First-principles data

According to r2SCAN+rVV10, TiN(001) in contact with La₂SiO₅(100) (X1 oxyorthosilicate type) has an equilibrium interfacial distance d0 of 2.15 Å. According to r2SCAN+rVV10 with HSE06 band edges, K₂MgH₄(001) (I4/mmm) covered by Pt(100) (Fm3̄m) (remark: this method failed a lab check: a barrier's change between two metals on one substrate) has an electron barrier height of 0.883 eV and a hole barrier height of 3.72 eV. At the r²SCAN level, cubic AlMg₃ (Pm3̄m) shows a crystal density of 2.01 g/cm3, a signed distance to the hull of all other phases (positive above) of 24 meV atom⁻¹, a cohesive energy of the solid of 2.17 eV per atom and a N(EF) of 0.37 per eV per atom. According to r²SCAN, BaIrGa6 (P4/mmm) has an incompressibility of 79 GPa. According to r²SCAN, monoclinic Ga₂SrO₄ (P2₁/c) has a shear modulus of 38 GPa and an elastic modulus (E) of 98 GPa. At the r2SCAN+rVV10 with HSE06 band edges level, In₂Si₂O₇(110) (C2/m)/Si(100) (Fd3̄m), coincidence cell 2 shows a valence band step from the substrate to the film of -3.96 eV and a conduction band step from the substrate to the film of -0.296 eV. According to r2SCAN with HSE06 band edges, CdTe(001) covered by Lu₃Si₅ (remark: this method failed a lab check: a barrier's change between two contacts on one III–V crystal; this method failed a lab check: a barrier's change between two nitrides or other such compounds on Si or Ge) has an electron barrier height of 0.285 eV and a hole barrier height of 0.958 eV. At the a dielectric-dependent hybrid with spin–orbit coupling level, KNbO3/KTaO3 on KNbO3(001) shows a valence band step from the second layer to the first layer of 0.205 eV, a calculated Eg(first layer) of 2.89 eV and a calculated Eg(second layer) of 3.76 eV. At the r2SCAN+rVV10 level, ZnSnP₂(101) (I4̄2d)/AgCoO₂(101̄0) (P6₃/mmc) shows an ideal work of separation (W_sep) of 1.01 J/m², a shortest nearest-neighbour distance across the interface of 1.96 Å and an interface dipole barrier of -0.350 eV. At the HSE06 level, monoclinic BaB₂S₄ (Cc) shows an n-type Fermi surface complexity factor Nv*K* from HSE06 of 2.1, a HSE06 electron effective mass along the lightest direction of 0.82 mₑ, a me* (HSE06, heaviest direction) of 2.87 mₑ, a minimum same-k energy spacing from the lowest conduction band to the next near the conduction band minimum in HSE06 of 0.56 eV, an assured Nv*K* for electrons (HSE06) of 2.1 and an assured m*_DOS,e (HSE06) of 2.18 mₑ. At the r2SCAN+rVV10 with HSE06 band edges level, Pmn21 Cu3AsS4(010) on P63/m Si3N4(10-10) shows a valence band step from the substrate to the film of 1.41 eV and a conduction band step from the substrate to the film of -3.41 eV. At the r2SCAN+rVV10 with HSE06 band edges level, a MgBr₂/CdPSe₃ heterobilayer (remark: this method failed a lab check: barrier for holes) shows a valence band step from the top layer to the bottom layer of 1.83 eV.